Simulation summary

According to LAK, Ba2SiP4 (I-42d, No. 122) has a net spin moment of 0.0 μ_B/atom. According to r²SCAN+rVV10, HfSnWSe6 (P-31m, No. 162) (remark: the magnetic order is undecided) has a net spin moment of 0.0 μ_B/atom. At the r²SCAN+rVV10 level, TlAs (F-43m, No. 216) shows a net spin moment of 0.0 μ_B/atom. According to r²SCAN+rVV10, ordered HgTe0.75S0.25 (P-43m, No. 215) has a net spin moment of 0.0 μ_B/atom.